Calculated properties

We ran r2SCAN on Sr<sub>4</sub>AlNbO<sub>8</sub> [P2<sub>1</sub>/c] and found that its m<sub>e</sub>* along b is 0.59 m_0.
When Ga<sub>2</sub>Al [P4/mmm] is calculated with r2SCAN, the L* is 93, the CIELAB red-green coordinate a* is 2, the CIE b* is 6 and the chroma C* is 6.